- monoclinic Ga2SbB2P5 (Cm, no. 8), on the lattice of Ga2AlB2P5: LDA N(E) within ~0.2 eV of E_F 0.239 states/eV per atom